Computed values

amorphous In-Ga-Zn oxide (In:Ga:Zn = 5:1:3), O atom (bonded to 2 In and 1 Zn; to 2 In and 2 Zn without the defect; 1.32 Å from the defect) at interstitial H (charge -1; as a hydroxyl; nearest metals Ga at 2.3 Å, Zn at 2.4 Å, In at 2.7 Å, Zn at 2.8 Å and In at 2.9 Å)
functional: DFT-r2SCAN
remark: not checked against measurements; a learned potential made the glass; it may ionize in a larger cell; metals trap two of the electrons, and in HSE06 such forms are almost never as stable as charge +1; includes a lasting rearrangement of the glass; without the cell's charged background, about 0.2 eV higher per unit of positive charge; with the core hole its sign may differ
initial-state O 1s binding-energy shift (relative to its element's mean in the defect-free film): -0.08 eV
initial-state O 1s binding-energy shift (relative to the same atom without the defect): 0.04 eV

amorphous In-Zn oxide (In:Zn = 1:3), O atom (bonded to 2 In and 1 Zn; 3.90 Å from the defect) at interstitial H (charge -1; as a hydroxyl; nearest metals Zn at 2.5 Å, In at 2.5 Å, Zn at 2.6 Å, In at 2.7 Å and Zn at 2.7 Å)
functional: DFT-r2SCAN
remark: not checked against measurements; a learned potential made the glass; it may ionize in a larger cell; metals trap two of the electrons, and in HSE06 such forms are almost never as stable as charge +1; without the cell's charged background, about 0.2 eV higher per unit of positive charge; with the core hole its sign may differ
initial-state O 1s binding-energy shift (relative to its element's mean in the defect-free film): -0.51 eV
initial-state O 1s binding-energy shift (relative to the same atom without the defect): -0.05 eV

a-Ga-Zn-O (cation ratio Ga:Zn = 1:2), O atom (bonded to 1 Ga and 3 Zn; 3.42 Å from the defect) at an O vacancy (charge +2; the missing O was bonded to 4 Zn; nearest metals Zn at 2.4 Å, Zn at 2.5 Å, Zn at 2.7 Å, Zn at 2.8 Å and Zn at 3.2 Å)
functional: DFT-r2SCAN
remark: not checked against measurements; a learned potential made the glass; without the cell's charged background, about 0.2 eV higher per unit of positive charge; with the core hole its sign may differ
initial-state O 1s binding-energy shift (relative to its element's mean in the defect-free film): 0.32 eV
initial-state O 1s binding-energy shift (relative to the same atom without the defect): 0.13 eV

a-In-Ga-O (cation ratio In:Ga = 1:1), O atom (bonded to 2 In and 1 Ga; 3.97 Å from the defect) at interstitial H (charge -1; as a hydroxyl; nearest metals Ga at 2.3 Å, Ga at 2.5 Å, In at 2.6 Å, Ga at 2.6 Å and In at 2.9 Å)
functional: DFT-r2SCAN
remark: not checked against measurements; a learned potential made the glass; metals trap two of the electrons, and in HSE06 such forms are almost never as stable as charge +1; includes a lasting rearrangement of the glass; without the cell's charged background, about 0.2 eV higher per unit of positive charge; with the core hole its sign may differ
initial-state O 1s binding-energy shift (relative to its element's mean in the defect-free film): -0.06 eV
initial-state O 1s binding-energy shift (relative to the same atom without the defect): 0.21 eV

amorphous phase of In-Ga-Zn-O with 2:3:1 cation stoichiometry, O atom (bonded to 3 In and 1 Ga; 2.85 Å from the defect) at an O vacancy holding one H (charge -1; as H on metal; the missing O was bonded to 2 In and 2 Ga; nearest metals In at 1.6 Å, In at 2.1 Å, Ga at 2.2 Å, Ga at 2.3 Å and Zn at 3.4 Å)
functional: DFT-r2SCAN
remark: not checked against measurements; a learned potential made the glass; metals trap two of the electrons, and in HSE06 such forms are almost never as stable as charge +1; without the cell's charged background, about 0.2 eV higher per unit of positive charge; with the core hole its sign may differ
initial-state O 1s binding-energy shift (relative to its element's mean in the defect-free film): -0.26 eV
initial-state O 1s binding-energy shift (relative to the same atom without the defect): -0.11 eV

amorphous phase of In-Ga-Zn-O with 1:4:1 cation stoichiometry, O atom (bonded to 1 In, 1 Ga and 1 Zn; 3.39 Å from the defect) at interstitial H (charge -1; as a hydroxyl; nearest metals Ga at 2.4 Å, In at 2.4 Å, Ga at 2.5 Å, Zn at 2.6 Å and Ga at 2.7 Å)
functional: DFT-r2SCAN
remark: not checked against measurements; a learned potential made the glass; metals trap two of the electrons, and in HSE06 such forms are almost never as stable as charge +1; without the cell's charged background, about 0.2 eV higher per unit of positive charge; with the core hole its sign may differ
initial-state O 1s binding-energy shift (relative to its element's mean in the defect-free film): -0.15 eV
initial-state O 1s binding-energy shift (relative to the same atom without the defect): -0.30 eV

amorphous Ga2O3, O atom (bonded to 3 Ga; 3.71 Å from the defect) at an O vacancy (charge 0; the missing O was bonded to 3 Ga; nearest metals Ga at 1.4 Å, Ga at 1.7 Å, Ga at 2.5 Å, Ga at 3.3 Å and Ga at 3.4 Å)
functional: DFT-r2SCAN
remark: not checked against measurements; a learned potential made the glass; with the core hole its sign may differ
initial-state O 1s binding-energy shift (relative to its element's mean in the defect-free film): 0.32 eV
initial-state O 1s binding-energy shift (relative to the same atom without the defect): 0.06 eV

amorphous Ga-Zn oxide (Ga:Zn = 2:1), O atom (bonded to 1 Ga and 3 Zn; to 2 Ga and 3 Zn without the defect; 2.38 Å from the defect) at an O vacancy holding one H (charge -1; as H on metal; the missing O was bonded to 2 Ga and 2 Zn; nearest metals Ga at 1.6 Å, Ga at 2.1 Å, Zn at 2.4 Å, Zn at 3.3 Å and Zn at 3.4 Å)
functional: DFT-r2SCAN
remark: not checked against measurements; a learned potential made the glass; metals trap two of the electrons; includes a lasting rearrangement of the glass; without the cell's charged background, about 0.2 eV higher per unit of positive charge; with the core hole its sign may differ
initial-state O 1s binding-energy shift (relative to its element's mean in the defect-free film): 0.28 eV
initial-state O 1s binding-energy shift (relative to the same atom without the defect): 0.13 eV

a-Ga-Zn-O (cation ratio Ga:Zn = 1:1), O atom (bonded to 2 Ga and 1 Zn; 2.86 Å from the defect) at an O vacancy holding two H (charge +2; as one H on metal and a hydroxyl; the missing O was bonded to 2 Ga and 1 Zn; nearest metals Ga at 1.9 Å, Ga at 1.9 Å, Ga at 3.5 Å, Zn at 3.8 Å and Ga at 3.8 Å)
functional: DFT-r2SCAN
remark: not checked against measurements; a learned potential made the glass; includes a lasting rearrangement of the glass; without the cell's charged background, about 0.2 eV higher per unit of positive charge; with the core hole its sign may differ
initial-state O 1s binding-energy shift (relative to its element's mean in the defect-free film): 0.17 eV
initial-state O 1s binding-energy shift (relative to the same atom without the defect): 0.05 eV

a-In-Ga-O (cation ratio In:Ga = 2:1), O atom (bonded to 2 In and 1 Ga; 3.70 Å from the defect) at interstitial H (charge +1; as a hydroxyl; nearest metals Ga at 2.4 Å, In at 2.6 Å, Ga at 2.7 Å, In at 2.7 Å and Ga at 2.8 Å)
functional: DFT-r2SCAN
remark: not checked against measurements; a learned potential made the glass; without the cell's charged background, about 0.2 eV higher per unit of positive charge; with the core hole its sign may differ
initial-state O 1s binding-energy shift (relative to its element's mean in the defect-free film): -0.01 eV
initial-state O 1s binding-energy shift (relative to the same atom without the defect): 0.04 eV

amorphous phase of In-Ga-Zn-O with 3:1:1 cation stoichiometry, O atom (bonded to 2 In and 1 Ga; 2.72 Å from the defect) at an O vacancy with one H 2.8 Å away (charge -1; as H on metal; the missing O was bonded to 3 In and 1 Ga; the metals nearest to the vacant site are Ga at 1.4 Å, In at 2.0 Å, In at 2.5 Å, In at 3.6 Å and Ga at 3.9 Å)
functional: DFT-r2SCAN
remark: not checked against measurements; a learned potential made the glass; metals trap two of the electrons, and in HSE06 such forms are almost never as stable as charge +1; without the cell's charged background, about 0.2 eV higher per unit of positive charge; with the core hole its sign may differ
initial-state O 1s binding-energy shift (relative to its element's mean in the defect-free film): -0.15 eV
initial-state O 1s binding-energy shift (relative to the same atom without the defect): -0.10 eV

amorphous phase of In-Ga-Zn-O with 1:3:2 cation stoichiometry, O vacancy (charge 0)
functional: DFT-r2SCAN
remark: not checked against measurements; a learned potential made the glass; with the core hole its sign may differ; some sites include a lasting rearrangement of the glass
initial-state O 1s binding-energy shift (averaged over the O within 4 Å of the defect, relative to the same atoms without it, mean over 32 sites): 0.01 eV
initial-state O 1s binding-energy shift (averaged over the O within 4 Å of the defect, relative to the same atoms without it, lowest of 32 sites): -0.30 eV
initial-state O 1s binding-energy shift (averaged over the O within 4 Å of the defect, relative to the same atoms without it, highest of 32 sites): 0.15 eV
scatter (1σ) of the initial-state O 1s binding-energy shift (among 32 sites, each averaged over the O within 4 Å of the defect, relative to the same atoms without it): 0.09 eV

low-density amorphous InGaZnO4 (4.75 g/cm³), O atom (bonded to 1 In, 1 Ga and 1 Zn; to 1 In, 1 Ga and 2 Zn without the defect; 2.11 Å from the defect) at an O vacancy (charge +2; the missing O was bonded to 2 Ga and 2 Zn; nearest metals Ga at 1.7 Å, Zn at 2.1 Å, Ga at 2.5 Å, Zn at 2.7 Å and Ga at 3.1 Å)
functional: DFT-r2SCAN
remark: not checked against measurements; a learned potential made the glass; includes a lasting rearrangement of the glass; without the cell's charged background, about 0.2 eV higher per unit of positive charge; with the core hole its sign may differ
initial-state O 1s binding-energy shift (relative to its element's mean in the defect-free film): 0.20 eV
initial-state O 1s binding-energy shift (relative to the same atom without the defect): -0.05 eV

amorphous phase of In-Ga-Zn-O with 1:3:6 cation stoichiometry, O atom (bonded to 1 Ga and 2 Zn; to 1 Ga and 3 Zn without the defect; 2.61 Å from the defect) at an O vacancy holding one H (charge +1; as H on metal; the missing O was bonded to 1 Ga and 3 Zn; nearest metals Zn at 1.8 Å, Zn at 1.8 Å, Zn at 2.7 Å, Zn at 2.9 Å and Ga at 2.9 Å)
functional: DFT-r2SCAN
remark: not checked against measurements; a learned potential made the glass; includes a lasting rearrangement of the glass; without the cell's charged background, about 0.2 eV higher per unit of positive charge; with the core hole its sign may differ
initial-state O 1s binding-energy shift (relative to its element's mean in the defect-free film): -0.06 eV
initial-state O 1s binding-energy shift (relative to the same atom without the defect): -0.13 eV

a-In-Zn-O (cation ratio In:Zn = 1:2), O atom (bonded to 4 In; 2.73 Å from the defect) at interstitial H (charge -1; as a hydroxyl; nearest metals Zn at 2.4 Å, Zn at 2.4 Å, In at 2.6 Å, In at 2.7 Å and Zn at 2.7 Å)
functional: DFT-r2SCAN
remark: not checked against measurements; a learned potential made the glass; it may ionize in a larger cell; metals trap two of the electrons, and in HSE06 such forms are almost never as stable as charge +1; includes a lasting rearrangement of the glass; without the cell's charged background, about 0.2 eV higher per unit of positive charge; with the core hole its sign may differ
initial-state O 1s binding-energy shift (relative to its element's mean in the defect-free film): 0.04 eV
initial-state O 1s binding-energy shift (relative to the same atom without the defect): -0.18 eV

amorphous phase of In-Ga-Zn-O with 3:2:1 cation stoichiometry, O atom (bonded to 1 In, 1 Ga and 1 Zn; 2.89 Å from the defect) at an O vacancy holding one H (charge -1; as H on metal; the missing O was bonded to 1 In, 2 Ga and 1 Zn; nearest metals Ga at 1.8 Å, Ga at 2.2 Å, In at 2.5 Å, Ga at 3.0 Å and Zn at 3.2 Å)
functional: DFT-r2SCAN
remark: not checked against measurements; a learned potential made the glass; it may ionize in a larger cell; metals trap two of the electrons, and in HSE06 such forms are almost never as stable as charge +1; includes a lasting rearrangement of the glass; without the cell's charged background, about 0.2 eV higher per unit of positive charge; with the core hole its sign may differ
initial-state O 1s binding-energy shift (relative to its element's mean in the defect-free film): -0.60 eV
initial-state O 1s binding-energy shift (relative to the same atom without the defect): -0.23 eV